{"formula": "Cs2P2S6", "sg": "Immm", "xc": "r2SCAN+rVV10", "avg. on-site spring constant k of Cs [N/m]": 32, "avg. on-site spring constant k of P [N/m]": 380, "avg. on-site spring constant k of S [N/m]": 152}
{"formula": "L12 Mn3Ir", "sg": "Pm-3m", "xc": "DFT (r2SCAN)", "avg. on-site spring constant k of Mn [N/m]": 140, "avg. on-site spring constant k of Ir [N/m]": 166}